Simulation summary

crystal, symmetry, system, method, ionization energy [eV]
trigonal ordered Cd0.5Hg0.5S0.5Te0.5 (11-20), "P3m1, no. 156", 4.4 Å thick layer, PBE, 5.5
alpha-quartz germanium dioxide (0001), "P3121, no. 152", 13.4 Å thick layer, r2SCAN, 8.8